First-principles data

RhIrBeAl (I4/mmm) | r2SCAN | formation energy: -0.87 eV atom⁻¹